{"formula": "Bi1 Te1 Y2", "sg": "R-3m", "case": "neutral tellurium vacancy defect, 28-site supercell", "xc": "r2SCAN meta-GGA", "electronic DOS in a window of about ±0.4 eV centered on the Fermi energy [states/eV per atom]": 0.427}
{"formula": "V4Cr3Ga", "sg": "P4/mmm", "case": "neutral Cr-on-Ga antisite, 32-atom cell", "xc": "GGA-PBEsol", "electronic DOS in a window of about ±0.4 eV centered on the Fermi energy [states/eV per atom]": 0.927}
{"formula": "Rh3 Sc1 Si7", "sg": "R-3c", "xc": "r2SCAN meta-GGA", "electronic DOS in a window of about ±0.4 eV centered on the Fermi energy [states/eV per atom]": 0.192}
{"formula": "Ta5V4Mo", "sg": "Cm", "xc": "HSE06 hybrid DFT", "electronic DOS in a window of about ±0.4 eV centered on the Fermi energy [states/eV per atom]": 0.982, "energy relative to the composition-weighted average of V9Mo and Ta9Mo in their C2/m forms [meV atom⁻¹]": 12.30}